Calculated properties

titanium(III) nitride (TiN) [#225], free-standing 1.8 nm thick (110) film, 12 atomic layers; r²SCAN (remark: magnetic here, unlike the bulk, perhaps spuriously; functionals differ widely on its moments); maximum atomic magnetic moment: 0.08 Bohr magnetons; lowest site magnetic moment (largest moment taken as positive): -0.08 Bohr magnetons; net magnetic moment per 24-atom cell (sum of atomic moments): 0.00 Bohr magnetons